Simulation summary

## AgH2Cl4 [P-1]
r2SCAN+rVV10 results
H–Cl nearest-neighbor distance: 1.30 angstrom
Ag–Cl nearest-neighbor distance: 2.46 angstrom